Simulation summary

Compound & Space group & System & Theory & Remark & Result & lab value \\
\hline
MgCd3Hg3S7 & P1 & point defect Al_Hg (site 1 of 3), 1-in-6 replacement & PBEsol & - & calculated widest gap near the Fermi level 0.667 eV; calculated gap between filled and empty levels 0.000 eV & - \\
Rb6TaNbSe6Te2 & Cm & - & PBEsol & - & formation energy -0.99 eV per atom & - \\
WAs2 & Cmc21 & (010) surface, 11.7 Å film & MS-B86bl & - & density of states within about 0.2 eV of the Fermi level 0.411 states/eV per atom & - \\
Ca2Pt2Cd (010) & Immm & 5.8 Å thick layer & PBEsol & - & density of states within about 0.2 eV of the Fermi level 0.361 states/eV per atom & - \\
MoPd3 (11-20) & R-3m & 4.1 Å thick layer & r2SCAN & - & mean distance to the nearest neighbour 2.589 Å; distance between the film's outermost nuclei 2.690 Å; shortest distance between two atoms 2.294 Å & - \\
Sn2Si5CGe6 & P1 & neutral point defect Va_Si (site 2 of 3), 42-atom supercell, referenced to the pure elements & HSE06 & doubtful: it includes the strain energy of another functional's geometry & formation energy 2.78 eV & - \\
Bi2Sb2S3Se3 & Pmc21 & freestanding sheet, 2-layer slab & rVV10 & doubtful & ionization energy 5.59 eV & - \\
Pb7S3Se3Te & Cm & neutral point defect Va_Se (site 2 of 3), 42-atom host supercell & PBEsol & doubtful: it relaxed to a cell whose proportions differ from the given one's by over 8% & calculated gap between filled and empty levels 0.199 eV & - \\
rhombohedral Bi2Te3 & - & point defect Si_Te (6-fold site), 1-in-21 replacement & HSE06+D3(BJ) & doubtful: the k-mesh, or the interpolation on it, may be too coarse & calculated widest gap near the Fermi level 0.606 eV & undoped Bi2Te3 (R-3m): band gap 0.15 eV (300 K) \\
Cd3Zn3S5Se & P1 & neutral Se interstitial, 24-atom cell, from the pure elements & PBEsol & doubtful: it relaxed to a cell whose proportions differ from the given one's by over 8% & formation energy 1.63 eV & - \\
InGa4P4Sb (100) & Imm2 & 6.0 Å thick layer & HSE06 & - & mean distance to the nearest neighbour 2.399 Å; distance between the film's outermost nuclei 5.096 Å; shortest distance between two atoms 2.327 Å & - \\
Mg2ScSn & P4/mmm & neutral point defect Va_Sn, 32-atom host supercell & r2SCAN & - & mean outward shift of the defect site's first shell of neighbours -0.004 Å; largest shift of a host atom 0.060 Å & - \\
CoNiCuAl3 & P4mm & - & PBEsol & - & volume 11.9 Å³ per atom & - \\
Rb2PuCl6 & P-3m1 & - & PBEsol+U & - & magnetic moment 0.44 μB per atom & - \\
wurtzite GaN & P63mc & point defect Se_Ga, 1-in-18 replacement & HISS & - & calculated widest gap near the Fermi level 1.662 eV; calculated gap between filled and empty levels 1.662 eV; net spin moment of the cell 1 μB; largest spin moment on one atom 0.429 μB & undoped GaN (wurtzite, P63mc): band gap 3.39 eV (298 K) \\
Cs5AuAs2 & R-3m & - & mBJ & - & calculated band gap 1.37 eV & - \\
CaPtH4 & Immm & (110) surface, 12.0 Å film & PBEsol & - & electron affinity 3.95 eV & - \\
ZrI2 & - & neutral point defect Va_Zr in a sheet, 36-atom host supercell & PBEsol & - & net spin moment of the cell 2 μB; largest spin moment on one atom 0.305 μB & - \\
Mg2Cd3ZnSe6 & Cm & neutral point defect Va_Mg (site 1 of 2), 36-atom host supercell & r2SCAN0 & - & calculated widest gap near the Fermi level 2.036 eV; largest spin moment on one atom 0.372 μB & - \\
Sc3PtC & Imma & neutral point defect Va_C, 30-atom supercell, referenced to the pure elements & r2SCAN & - & formation energy 1.31 eV & - \\
Rh3Ni2CuAl6 (001) & C2/m & 18.7 Å thick layer & r2SCAN & - & work function 4.85 eV & - \\
Ba3YNb2O9 & P-3m1 & - & r2SCAN & - & density of states within about 0.4 eV of the Fermi level 0.232 states/eV per atom & - \\
Hf2Zr2TiS10 & Cm & neutral point defect Ti_Zr (site 2 of 2), 30-atom host supercell & HSE06+D3(BJ) & - & calculated widest gap near the Fermi level 1.344 eV; calculated gap between filled and empty levels 1.344 eV & - \\
ErTiGe & - & (001) slab, roughly 8 Å in thickness, outermost Er sites occupied by Y & HISS & - & density of states within about 0.2 eV of the Fermi level 0.481 states/eV per atom & - \\